γ′-Ni₃Al, (001) plane strained biaxially by +2%
functional: DFT (r2SCAN)
calculated Eg: 0.00 eV
lab value: unstrained Ni3Al (Cu3Au type, Pm-3m): band gap 0 eV (a metal, no gap)

Li₂InGaSe₄ (I4̄2m, no. 121)
functional: GW (G0W0 from r2SCAN)
calculated Eg: 2.11 eV

Pb₃GeSe₄ (R3̄m, no. 166), in the Pb₃SnSe₄ lattice
functional: hybrid DFT (HSE06)
calculated Eg: 0.76 eV

C₄H₅N₃Se₅ (P1̄, no. 2)
functional: TM
calculated Eg: 0.93 eV

Sn2Cd4Se3Te3 (Cm)
functional: hybrid DFT (HSE06)
calculated Eg: 1.24 eV

Sn3Pt2Se10 (P-3m1), on the lattice of Sn3Pt2S10
functional: rev-vdW-DF2
calculated Eg: 0.00 eV

Hg₃SnSe₃Te (Amm2, no. 38)
functional: N12
calculated Eg: 0.00 eV

SnY₄S₇ (P3̄m1, no. 164)
functional: M06-HF
calculated Eg: 5.96 eV

K₂CaPbBr₆ (Fm3̄m, no. 225)
functional: DFT (PBEsol)
calculated Eg: 3.59 eV

Ti₆Y₂N (P3̄m1, no. 164), in the Ti₆In₂N lattice
functional: DFT (r2SCAN)
calculated Eg: 0.00 eV

NpAlGa (P6/mmm, no. 191), 40% unlike-species pairs, P6/mmm ordering
functional: PBEsol+SOC
calculated Eg: 0.00 eV

Pb₄CdS₂Se₃ (R3̄m, no. 166)
functional: optB88-vdW
calculated Eg: 0.57 eV